Formula & Space group & System & Functional & Remark & Result \\
\hline
monoclinic zirconia & P2$_1$/c & C–C complex (C$_{O}$–C$_{O}$), charge 0, on the O site with 4 Zr at 2.15 to 2.27 Å and the O site with 3 Zr at 2.05 to 2.16 Å, atom: Zr with 5 O at 2.03 to 2.45 Å and 2 C at 2.16 to 2.21 Å, 2.2 Å from the defect & PBEsol ΔSCF on r2SCAN geometries & such values missed their lab check, which had only other elements & Zr 3d core-level shift (CLS) referenced to the ideal bulk crystal -1.35 eV \\
holmium-doped HfO$_2$, monoclinic P21/c polymorph, 12.5% cation-site substitution, 3.12% of O sites vacant as compensation & - & zero external stress, random alloy modelled by one Hf$_{28}$Ho$_4$O$_{62}$ SQS & DFT-HSE06 & not checked against measurements & average high-frequency dielectric constant ε$_∞$ 4.16 \\
Si-O scission by HF(aq) in SiF$_3$-OHf(OH)$_3$ (Hf silicate cluster) & - & extra explicit waters: 3, etchant: 1 M, mechanism: associative & LC-ωPBE-D3(BJ)/SMD//B3LYP-D4 & this method missed its lab check; in ωB97M-V/SMD it lies below a neighboring minimum, so is no barrier from that side; includes the metal's uptake of water; the metal may hold too few waters; forms with a further bridge, which can be much lower, were left out & fourth transition-state free energy with respect to infinitely separated reactants (hydrogen transfer, 25 °C) -62.6 kJ mol⁻¹ \\
(100)-(2×1) Si$_{0.5}$Ge$_{0.5}$ with one Cl on each dimer atom & - & etch step (*Ge)(*Si)(*SiCl)GeCl + Cl(g) → (*Ge)(*SiCl)GeCl2 + *Si• (Cl• breaking the Ge-Si back bond, from the Ge side), at a site where one Ge atom starts bonded to Cl at 2.16, Si at 2.41, Si at 2.47, Ge at 2.44 Å, 1.22 nm² cell & r2SCAN+rVV10 & not checked against measurements; one random arrangement of the alloy; without the halogen atom's spin-orbit coupling & adsorption energy before reaction (negative if bound) -0.30 eV \\
ordered Hf$_{0.5}$Zr$_{0.5}$O$_2$ & Pc & H–W complex (H$_{i}$–W$_{Hf}$), polar orthorhombic phase, Hf and Zr in alternate (001) planes, charge -1, spin 1, about C1 symmetry, nucleus: O with 1 W at 2.14 Å, 2 Zr at 2.14 to 2.23 Å and 1 Hf at 2.28 Å, 2.14 Å from the atom with the most spin & DFT-HSE06 & - & ¹⁷O isotropic hyperfine coupling constant -5.83 MHz; uniaxial hyperfine constant b of the oxygen-17 nucleus (A∥ = a + 2b) 3.00 MHz; ¹⁷O quadrupole coupling constant -1.59 MHz; EFG asymmetry parameter η 0.89; integrated spin magnetization in the atom's Voronoi volume 0.084 electrons; spin-up minus spin-down s occupation in the atom's PAW sphere 0.001 electrons \\
adsorbate-free β-Ga$_2$O$_3$(010) & - & Ga atom (in C2H6Ga; bonded to 2 C, and to 2 O of the surface) of reacted GaMe3 (split into C2H6Ga (on O) and CH3 (on Ga)), at a coverage of 0.73/nm² & PBEsol ΔSCF on r2SCAN+rVV10 geometries & not checked against measurements; the surface is metastable, as it has a lower form; other products may be lower & Ga 2p3/2 binding energy shift relative to Ga bonded to 3 C in gas-phase trimethylgallium -0.30 eV \\
diffusion of the interstitial C along the coincidence interface of C54 TiSi2(001) with bcc Ta(110) & - & matched at 6:15 surface cells, rotated by 10.7°, Ta strained by 1.6% and 0.2%, with a the shortest axis and c the longest & DFT-PBEsol & the same calculation in r2SCAN missed its lab check; an idealized interface; the defect probably lies lower away from the interface & energy of the defect at the boundary minus that of the same defect in bulk TiSi$_2$ -3.06 eV \\
an extra Ir atom in amorphous Y2O3 & - & charge 0, mean over cells' lowest sites & r2SCAN+rVV10 on r2SCAN geometries & not checked against measurements; a learned potential made the glass & incorporation energy with respect to bulk Ir 2.61 eV; solution energy referenced to the isolated Ir atom -4.97 eV \\
In-Ga-O in the amorphous phase (In:Ga at. ratio 2:1) & - & 16 O atoms (those within 4 Å of the defect) at an O vacancy holding one H (charge -1; as H on metal; the missing O was bonded to 2 In and 1 Ga; nearest metals Ga at 1.6 Å, In at 1.9 Å, In at 2.4 Å, In at 3.1 Å and Ga at 3.1 Å) & DFT-r2SCAN & not checked against measurements; a learned potential made the glass; metals trap two of the electrons, and in HSE06 such forms are almost never as stable as charge +1; without the cell's charged background, about 0.2 eV higher per unit of positive charge & mean initial-state chemical shift in O 1s binding energy with respect to the same sites in the defect-free host -0.07 eV \\
Si–O cleavage reaction SiF$_3$–OAl(OH)$_2$(H$_2$O) + F⁻ in water (aluminum silicate cluster model) & - & extra explicit waters: 3, etchant: 1 M, mechanism: associative & ωB97M-V/SMD//B3LYP-D4 & this method missed its lab check; the change with temperature is unreliable; the metal has fewer neighbors than in many solids, so may react far more easily than its film; the metal may hold too few waters; forms with a further bridge, which can be much lower, were left out & ΔG‡ at 80 °C (maximum rise in G from the reactants or any prior minimum) 30.7 kJ mol⁻¹; log10 of the Eyring rate constant per bond (s⁻¹) at 80 °C and 1 M etchant 8.3 \\
In-Ga-O in the amorphous phase (In:Ga at. ratio 1:5) & - & In atom (bonded to 6 O; 3.34 Å from the defect) at interstitial H (charge -1; as H on metal; nearest metals Ga at 1.6 Å, In at 2.0 Å, In at 3.3 Å, Ga at 3.4 Å and Ga at 3.5 Å) & DFT-r2SCAN & not checked against measurements; a learned potential made the glass; usually not the lowest form at this charge; without the cell's charged background, about 0.2 eV higher per unit of positive charge; with the core hole its sign may differ & initial-state contribution to the In 1s binding energy shift from the average over In atoms in the defect-free film -0.22 eV; In 1s BE shift (initial state only, same atom, defective minus pristine) -0.10 eV \\
nitrogen dangling bond with three Ga neighbours plus an added Cl atom, near the interface of Si$_3$N$_4$ grown on the polar faces of Al$_{0.25}$Ga$_{0.75}$N & - & 1.0 Å deep in Al$_{0.25}$Ga$_{0.75}$N, interface 2, N-face (000$\bar{1}$) Al$_{0.25}$Ga$_{0.75}$N/Si$_3$N$_4$ & HISS & one site in one model; shallow levels aren't counted; a lower structure may be missing; the passivant also bonds to other atoms; the passivant doesn't stay bonded at the defect; the defect moves or rebonds away from this site & charge state with minimum formation energy at the Al$_{0.25}$Ga$_{0.75}$N VBM 2 e; q(E$_F$ = E$_{CBM}$), Al$_{0.25}$Ga$_{0.75}$N -2 e \\
HCHO* → CH$_2$* + O* on EtCp-precovered Ir(111) (1.9 EtCp/nm²) & - & 1.61 nm² of surface per periodic cell & optB88-vdW//rev-vdW-DF2 & not checked against measurements; an adsorbed state may be short-lived & reaction energy with each species adsorbed separately -0.16 eV \\
bare Cu(100) surface & - & surface Cu atom (bonded to 8 Cu, and to C and Al of the adsorbate; 0.2 Å above the adsorbate-free surface's top heavy atom) beside the adsorbed product of the step AlMe3 → AlMe2* + Me*, at a coverage of 0.99/nm² & RPBE ΔSCF on r2SCAN+rVV10 geometries & its lab check passed, but had no case like this; the product may have lower forms & Cu 2p3/2 core-level binding energy (CLBE, Fermi-level reference, aligned to one measured peak) 932.69 eV; Cu 2p3/2 BE shift from the substrate signal -0.12 eV \\
a-InGaZnO (In:Ga:Zn = 3:2:1) & - & O atom (bonded to 2 In and 1 Zn; 3.11 Å from the defect) at an O vacancy with two H 2.1 and 4.1 Å away (charge +2; as one H on metal and a hydroxyl; the missing O was bonded to 1 In and 2 Ga; the metals nearest to the vacant site are Ga at 2.4 Å, In at 2.5 Å, Ga at 2.6 Å, In at 3.2 Å and In at 3.3 Å) & DFT-r2SCAN & not checked against measurements; a learned potential made the glass; without the cell's charged background, about 0.2 eV higher per unit of positive charge; with the core hole its sign may differ & initial-state contribution to the O 1s binding energy shift from the average over O atoms in the defect-free film -0.43 eV; O 1s BE shift (initial state only, same atom, defective minus pristine) 0.09 eV \\
Re_Ti in a-Ti$_{47}$N$_{33}$O$_{20}$ & - & avg. over sites & DFT-r2SCAN & a learned potential made the glass & Bader charge of Re 1.02 e; QTAIM atomic volume of Re 14.2 Å³; Re magnetic moment 0 Bohr magnetons; minimum interatomic distance to Re 2.03 angstrom \\
Zn$_2$SnO$_4$ (P$_{4122}$) with a 3.12% In fraction on the Zn sublattice (7.7×10²⁰ cm⁻³) & - & neutral dopant in a periodic supercell, site coordinated by 6 O, undoped r2SCAN lattice parameters, site symmetry 2, without SOC & LAK on r2SCAN geometries & not checked against measurements; another form is close in energy, and other methods may prefer it & host-core-aligned shift of the valence band maximum (VBM) with doping -0.023 eV; spectral weight retained by the valence band edge 95 %; VBM weight on In 0.0 %; E$_C$(doped) − E$_C$(undoped) with the host cores aligned -0.065 eV; spectral weight P$_{Km}$(k) of the conduction band edge state 100 %; percentage contribution of indium to the conduction band minimum (CBM) 2.1 % \\
low quartz (silica) & - & Sn–Al complex (Sn$_{Si}$–Al$_{Si}$), Q = +1, S = 1, ~C1 & DFT-HSE06 & HSE06, which gave the structure, may spread the hole too far & total spin population on the Al atoms -0.02 electrons; total spin population on the O atoms 2.04 electrons; total spin population on the Si atoms -0.02 electrons; total spin population on the Sn atoms -0.01 electrons \\
Y$_2$O$_3$(111) (bixbyite phase, fluorinated, 3.1 μ-F/nm²) + 2.1 adsorbed HF/nm² & - & simulation cell with a 1.94 nm² cross-section parallel to the surface & r2SCAN+rVV10 & - & E$_v$ of the slab's upper half relative to E$_{vac}$ -5.62 eV; lowest unoccupied state in the upper half of the slab, referenced to the vacuum level -1.25 eV \\
one In atom on free-standing pristine monolayer h-BN, at 6% biaxial tension & - & - & HSE06+rVV10 on r2SCAN+rVV10 geometries & the same calculation in r2SCAN+rVV10 missed its lab check & E$_b$ at the lowest-energy site, relative to the free atom (positive = bound) 0.36 eV; saddle-point energy for permeation relative to the free atom 6.01 eV \\
the reaction 2 Ni(iPr-amd)2(g) + 7 Al(CH3)3(g) → Ni2Al3(s) + 4 Al(iPr-amd)(CH3)2(g) + 13/3 CH3CCH(g) + 65/6 H2(g) & - & iPr-amd: N,N'-diisopropylacetamidinate & r2SCAN+rVV10//rev-vdW-DF2 & this method missed its lab check, putting depositions too far uphill & ΔE$_{rxn}$ (electronic) 1.51 eV; free energy of reaction, ΔG$_r$, at 200 °C and a partial pressure of 1 bar for each gas -5.03 eV; free energy of reaction, ΔG$_r$, at 300 °C and a partial pressure of 1 bar for each gas -6.03 eV; free energy of reaction, ΔG$_r$, at 400 °C and a partial pressure of 1 bar for each gas -7.05 eV \\
pristine Rh(111) & - & band of the antisymmetric Rh-N stretch of NH2 bonded to two Rh (2 modes per cell) at the reacting site after the step N2H4 → NH2* + NH2* (N2H4 dissociates at its N-N bond), cell covering 1.0 square nanometres & rev-vdW-DF2 & such values missed their lab check in r2SCAN+rVV10; the product may have lower forms & mean harmonic wavenumber weighted by IR intensity 354 cm⁻¹ \\
BAs (boron arsenide) & F$\bar{4}$3m & oxygen on the arsenic sublattice at the B-core 90° Shockley partial dislocation, Burgers vector 1/6⟨112⟩, line along ⟨110⟩, glide plane (111), core structure: glide set, with the double-period reconstruction, one defect per 13.5 Å of line & HSE06 on r2SCAN geometries & the same calculation in r2SCAN missed its lab check in Si; includes the potential of a charged line, which depends on the cell; an electronic state is unsure & defect–dislocation interaction energy at E$_F$ = E$_g$/2 above the VBM, attraction counted as positive, charge +1 at the core and 0 in bulk 2.16 eV; binding energy to the dislocation in charge state +1 (positive = attractive) 2.64 eV \\
SiF$_4$ adsorbed at the a-HfO$_2$ surface with an F density of 6.7 per nm² & - & 0.84 intact molecules per nm² & ωB97M-V//r2SCAN+rVV10 & not checked against measurements; one small patch, and a learned potential made the glass; the surface is metastable, as it has a lower form; a bond of the surface opens & energy of adsorption, negative when adsorption is favorable -1.09 eV \\